{"compound": "orthorhombic RuY3Ge2", "space_group": "#62", "method": "DFT-r2SCAN", "electronic density of states at the Fermi level N(E_F) [per eV per atom]": 0.58}
{"compound": "orthorhombic AlAuCaSr", "space_group": "#38", "method": "DFT-r2SCAN", "electronic density of states at the Fermi level N(E_F) [per eV per atom]": 0.80}
{"compound": "Li3Pa3VSe8", "space_group": "R-3m", "method": "DFT-r2SCAN", "electronic density of states at the Fermi level N(E_F) [per eV per atom]": 0.49}
{"compound": "rhombohedral CuNiBaGe", "space_group": "#160", "method": "DFT-r2SCAN", "electronic density of states at the Fermi level N(E_F) [per eV per atom]": 0.42}